Calculated properties

Crystal & Space group & System & Theory & Result \\
\hline
orthorhombic InAl$_3$AsBi$_3$ & Amm2 & - & PET-OMat-S (machine-learned potential) & incompressibility 41 GPa \\
orthorhombic Ga$_5$N$_3$PAs & Imm2 & - & vdW-DF-cx & near-Fermi-level density of states (DOS, window half-width ≈ 0.2 eV) 0.071 states/eV per atom \\
monoclinic SnCd$_2$Cs$_2$Te$_4$ & C2/m & -3% strain along [100], no Poisson relaxation & r2SCAN meta-GGA & mean nearest-neighbor separation 3.095 Å; shortest center-to-vertex distance in the Te coordination polyhedron 2.763 Å; d$_{max}$ from Te to its first coordination shell 3.258 Å \\
tetragonal TbSCl & P4/nmm & - & PBEsol+U & volume 20.5 Å^3/atom \\